DFT results

crystal  system  method  remark  d_min(O_ads-Ta_surf) [angstrom]
SiMe3(OEt) adsorbed on bare θ-TaN(0001), ending in Ta  coverage 1.12 per nm², intact  vdW-DF2  the surface is metastable, as it has a lower form; at best metastable, as a reacted form is lower in r2SCAN+rVV10  2.65
H₂O on clean Ta(110)  coverage 0.81 per nm², intact  vdW-DF2  at best metastable, as a reacted form is lower in r2SCAN+rVV10  2.56